Calculations on Mo3Nb2Hf (P4/mmm) with DFT-PBEsol yield a resistivity at 300 K of 11.1 μΩ cm.
Calculations on HgNbI4 (C2/m) with r2SCAN+D3(BJ) (remark: without LO-TO splitting) yield a top optical phonon of 204 cm⁻¹.
Calculations on GeH2 (germanium dihydride) (P43212) with rVV10 (remark: without LO-TO splitting) yield a top optical phonon of 1621 cm⁻¹.
Calculations on LiSr2CuSb2 (P-6m2) with DFT-r2SCAN yield a calculated band gap of 0.63 eV.